Computed values

compound; symmetry; case; method; remark; result
rutile O2Sn; No. 136; complex of Zn substituting for Sn and an O-site vacancy, in its lowest form at each charge; HSEsol; "the supercell may bias an open shell's anisotropy; not checked against measurements"; "dΔE_f/dε for (001) in-plane biaxial strain (positive in tension), q = +1, ε_F = 0 at the VBM -26 meV/%; strain derivative of the defect formation energy for uniaxial stress along [100] (tensile strain positive), charge state +1, E_F at the VBM, minimum over defect orientations -8 meV/%; max ∂E_form/∂ε for [100] uniaxial stress, tension positive, maximum taken over orientations, charge state q = +1, ε_F = VBM -2 meV/%"
α-Al2O3; No. 167; complex of Zr substituting for Al and an interstitial H atom, in its lowest form at each charge; r²SCAN; "the supercell may bias an open shell's anisotropy; not checked against measurements"; "dΔE_f/dε for (001) in-plane biaxial strain (positive in tension), q = -1, ε_F = 0 at the VBM -600 meV/%; strain derivative of the defect formation energy for uniaxial stress along [100] (tensile strain positive), charge state -1, E_F at the VBM, minimum over defect orientations -218 meV/%; max ∂E_form/∂ε for [100] uniaxial stress, tension positive, maximum taken over orientations, charge state q = -1, ε_F = VBM -204 meV/%"
rhombohedral AlLaO3; No. 167; Cr substituting for Al, in its lowest form at each charge; r²SCAN; "rough, as the host's stress is far from linear; the supercell may bias an open shell's anisotropy; not checked against measurements"; "dΔE_f/dε for (001) in-plane biaxial strain (positive in tension), q = +1, ε_F = 0 at the VBM -45 meV/%; strain derivative of the defect formation energy for uniaxial stress along [100] (tensile strain positive), charge state +1, E_F at the VBM, minimum over defect orientations -17 meV/%; max ∂E_form/∂ε for [100] uniaxial stress, tension positive, maximum taken over orientations, charge state q = +1, ε_F = VBM 1 meV/%"
baddeleyite-type HfO2; -; complex of La substituting for Hf and an interstitial Li atom, in its lowest form at each charge; HSE06; "the supercell may bias an open shell's anisotropy; not checked against measurements"; "dΔE_f/dε for (001) in-plane biaxial strain (positive in tension), q = +2, ε_F = 0 at the VBM -244 meV/%; slope of defect formation energy vs. tensile strain, uniaxial stress along [100], charge +2, Fermi level at the valence band edge -16 meV/%"
rock salt MgO; -; complex of Li substituting for Mg and Sc substituting for Mg, in its lowest form at each charge; HSE06; "the supercell may bias an open shell's anisotropy; not checked against measurements"; "min. slope of formation energy vs. (001) biaxial tensile strain across orientational variants of the defect, q = +1, E_F = VBM -70 meV/%; biaxial strain coefficient of the defect formation energy ((001) plane, tensile positive), highest value over all orientations, charge state +1, Fermi energy at the valence-band edge -51 meV/%; strain derivative of the defect formation energy for uniaxial stress along [110] (tensile strain positive), charge state +1, E_F at the VBM, minimum over defect orientations -39 meV/%; max ∂E_form/∂ε for [110] uniaxial stress, tension positive, maximum taken over orientations, charge state q = +1, ε_F = VBM -21 meV/%"
alpha-quartz O2Si; -; complex of S substituting for O and Sn substituting for Si, in its lowest form at each charge; DD-r2SCAN; "the supercell may bias an open shell's anisotropy; not checked against measurements"; "dΔE_f/dε for (001) in-plane biaxial strain (positive in tension), q = -1, ε_F = 0 at the VBM -205 meV/%; strain derivative of the defect formation energy for uniaxial stress along [100] (tensile strain positive), charge state -1, E_F at the VBM, minimum over defect orientations -119 meV/%; max ∂E_form/∂ε for [100] uniaxial stress, tension positive, maximum taken over orientations, charge state q = -1, ε_F = VBM -39 meV/%"
β-Ga2O3; C2/m; F on O's site next to Zn on Ga's site, in its lowest form at each charge; HSE06; "the supercell may bias an open shell's anisotropy; not checked against measurements"; "dΔE_f/dε for (001) in-plane biaxial strain (positive in tension), q = +1, ε_F = 0 at the VBM -125 meV/%; slope of defect formation energy vs. tensile strain, uniaxial stress along [100], charge +1, Fermi level at the valence band edge -44 meV/%"
baddeleyite (O2Zr); -; complex of La substituting for Zr and N substituting for O, in its lowest form at each charge; DD-r2SCAN; "the supercell may bias an open shell's anisotropy; not checked against measurements"; "dΔE_f/dε for (001) in-plane biaxial strain (positive in tension), q = +3, ε_F = 0 at the VBM -233 meV/%; slope of defect formation energy vs. tensile strain, uniaxial stress along [100], charge +3, Fermi level at the valence band edge -126 meV/%"
N2OSi2; No. 36; Sc substituting for Si, in its lowest form at each charge; r²SCAN; "the supercell may bias an open shell's anisotropy; not checked against measurements"; "rate of change of formation energy with (001) in-plane biaxial tensile strain at charge 0 -202 meV/%; strain derivative of the defect formation energy under uniaxial tension along [100], charge state 0 -132 meV/%"
HfZrO4; Pc; La on Hf's site next to Ti on Hf's site, an ordered alloy, in its lowest form at each charge; HSE06; "the pair may not be bound; the supercell may bias an open shell's anisotropy; not checked against measurements"; "dΔE_f/dε for (001) in-plane biaxial strain (positive in tension), q = -2, ε_F = 0 at the VBM -228 meV/%; slope of defect formation energy vs. tensile strain, uniaxial stress along [100], charge -2, Fermi level at the valence band edge -32 meV/%"
argutite (GeO2); -; complex of Ga substituting for Ge and Si substituting for Ge, in its lowest form at each charge; DD-r2SCAN; "the supercell may bias an open shell's anisotropy; not checked against measurements"; "dΔE_f/dε for (001) in-plane biaxial strain (positive in tension), q = +1, ε_F = 0 at the VBM -33 meV/%; slope of defect formation energy vs. tensile strain, uniaxial stress along [100], charge +1, Fermi level at the valence band edge -9 meV/%"
cubic O3Y2; No. 206; complex of Hf substituting for Y and an O-site vacancy, in its lowest form at each charge; DD-r2SCAN; "the supercell may bias an open shell's anisotropy; not checked against measurements"; "minimum dE_f/dε over defect orientations for biaxial tensile strain in the (001) plane, charge state 0 41 meV/%; biaxial strain coefficient of the defect formation energy ((001) plane, tensile positive), highest value over all orientations, charge state 0 52 meV/%; rate of change of the formation energy with uniaxial-stress tensile strain along [110], q = 0, lowest value over orientations -7 meV/%; strain derivative of the defect formation energy for uniaxial stress along [110] (tensile strain positive), charge state 0, maximum over defect orientations 46 meV/%"